First-principles data

- gas-phase ion-pair formation e⁻ + BCpCl2 → BCl2⁺ + Cp⁻ + e⁻: r2SCAN-D4//ωB97X-D3(BJ) (remark: not checked against measurements) thermochemical onset at 0 K 9.10 eV
- CHC* → C2* + H* on Co(0001): harmonic transition-state theory on RPBE//rev-vdW-DF2 log₁₀ of the forward rate constant k_f (s⁻¹) at 200 °C 0.8, log₁₀ of the forward rate constant k_f (s⁻¹) at 300 °C 3.1, log₁₀ of the forward rate constant k_f (s⁻¹) at 400 °C 4.7, 300 °C reverse rate constant per site at unit coverages, log10(k/s⁻¹) 7.0
- dissociation of [Zn(C2H7NO)(H2O)4]²⁺ into [Zn(C2H7NO)(OH)(H2O)]⁺, H⁺ and 2 H2O in water, ligand, in any protonation state: ethanolamine: r2SCAN-D4/SMD//B3LYP-D4 with no outer waters and a literature proton hydration energy (remark: the same calculation in ωB97M-V/SMD missed its lab check; the method's mean absolute error on like measurements is 4.0 log units) −log K_a at 25 °C 9.6
- the gas-phase dissociative electron attachment e⁻ + SiH2(NH2) → SiH(NH2)⁻ + H: r2SCAN-D4//ωB97X-D3(BJ) (remark: not checked against measurements) thermochemical onset at 0 K 2.25 eV
- near-interface Ge dangling bond with two Si and one Ge back-bonds at SiO2 on strain-relaxed Si0.75Ge0.25(001), 0.9 Å into the Si0.75Ge0.25 from interface 1, total charge 0, reaction: Ge• + H2 → Ge-H + H: LC-ωPBE (remark: one path at one site in one model; the released atom ends up bonded, not free; an end point may not be fully relaxed; the same calculation in HSE06 missed its lab check) E_IS − E(DB⁰) − E(H2, gas) 0.07 eV, transition-state energy relative to the isolated neutral dangling bond and gas-phase H2 1.46 eV, final-state energy, E_FS, with the bare neutral dangling bond and H2 in the gas phase as the energy zero 0.90 eV, reaction energy from isolated reactants to isolated products 1.12 eV
- the aqueous cleavage of the Si-N bond of Si(NHSiH3)(NH2)2-NH2 (a cluster model of silicon nitride) by HF, 3 further explicit waters, etchant at 1 mol/L, associative path: DLPNO-CCSD(T)/CBS//B3LYP-D4 plus ωB97M-V/SMD solvation (remark: this method missed its lab check; ωB97M-V's Si-N barriers are far below those from measured etch rates) maximum Gibbs energy rise from the reactants or any minimum to a later transition state at 25 °C 16.1 kJ mol⁻¹, common logarithm of the transition-state theory (TST) rate per bond per second in 1 molar etchant at 25 °C 10.0
- supported Mo_4 cluster on bare β-phase Mo2N(001), non-reacted adsorption configuration: RPBE (remark: the same calculation in r2SCAN+rVV10 missed its lab check) energy of the heaped or upright form less the flat-lying form 1.44 eV
- monoclinic hafnium(IV) oxide (P21/c), tantalum in an interstitial position, charge -2, spin 1/2, about C1 symmetry, nucleus: Hf with 7 O at 2.03 to 2.28 Å, 4.32 Å from the atom with the most spin: PBEsol on HSE06 geometries (remark: this charge is never the stable one) net unpaired spin inside the atomic Voronoi polyhedron 0.001 electrons
- Hf0.5Zr0.5O2 in the polar orthorhombic phase (space group Pca2_1, No. 29) with uncompensated V_O on 3.12% of O sites, fully relaxed Hf16Zr16O62 supercell, one special quasi-random structure: GGA-PBEsol (remark: not checked against measurements) K_VRH 205 GPa, modulus of rigidity (Hill average) 105 GPa
- Co/Si-terminated CoSi2(110) with adsorbed HCN: rev-vdW-DF2 (remark: this method missed its lab check) adsorption energy E_ads (negative = bound) -1.46 eV, energy of formation from CH4(g), NH3(g) and H2(g) 1.75 eV
- 3C-SiC (F-43m), P on Si's site, charge +1, no free-carrier scattering, 1e20 defects/cm³, 300 K, relaxation-time approximation: HSE06 (partly with r2SCAN force constants) + T-matrix and Boltzmann transport (remark: the same calculation in r2SCAN missed its lab check on dopants that give free carriers; the defect's scattering is probably a little low) upper cutoff frequency for 50% of the cumulative phonon thermal conductivity 5.3 THz, phonon MFP at 50% thermal conductivity accumulation 650 nm
- a-SiO2, reaction Si-O + CH3OH → Si-OCH3 + H-O of one molecule with one Si-O bond, at a typical Si–O–Si linkage of 158°, breaking bond 1.61 Å, target Si bonded to 4 O, leaving O to 2 Si: transition-state theory on r2SCAN+rVV10 (remark: not checked against measurements; a learned potential made the glass; may be several orders of magnitude too high; rough, as the saddle's unstable mode wasn't resolved; no tunnelling or back reaction) decadic logarithm of the rate coefficient in s⁻¹ for a molecule in the site neighbouring the bond at 25 °C -14.8, log10 of the reaction rate per bond in s⁻¹ at 25 °C, in equilibrium with the gas at 1 bar -19.4